Simulation summary

rev-vdW-DF2 run on Rh(Me-amd)(CO)2 adsorbed on Rh(111) precovered with 10.2 Si per nm², 1.57 nm² cell, Me-amd: N,N'-dimethylacetamidinate (remark: the surface itself rearranges) finished: d(C–O) in the adsorbate = 1.15 Å